DFT results

[r2SCAN+rVV10] CdGeBi2 in I-42d: density = 7.32 g/cm³